Computed values

| crystal | space group | theory | result |
|---|---|---|---|
| Ag$_2$Zn$_2$F$_7$ (silver zinc fluoride) | P-1 | DFT-r2SCAN | effective electron mass at 5° to the [1−10] direction 2.2 m_0; electron effective mass m$_e$* along the c direction 16 m_0; effective electron mass at 11° to the [110] direction 44 m_0 |
| barium fluorozirconate | Cmme | DFT-r2SCAN | m$_e$* along a 6.9 m_0; m$_e$* along b 7.8 m_0; electron effective mass m$_e$* along the c direction 33 m_0 |